According to PBEsol, perovskite SrTiO3 with 4 Ba for Sr in 8 formula units (one quasi-random cell, (110) film clamped to the lattice of SrRuO3, space group Cc) (remark: not checked against measurements; functionals give different space groups; for one orientation of the dopants) has a lowest zone-center optical phonon (40-atom cell, no LO-TO splitting) of 66 cm-1 and a highest zone-center optical phonon (40-atom cell, no LO-TO splitting) of 810 cm-1.
At the PBEsol level, perovskite SrTiO3 with 4 Ca for Sr in 8 formula units (one quasi-random cell, (111) film at +2% biaxial strain, space group P1) (remark: not checked against measurements) shows a lowest zone-center optical phonon (40-atom cell, no LO-TO splitting) of 38 cm-1 and a highest zone-center optical phonon (40-atom cell, no LO-TO splitting) of 794 cm-1.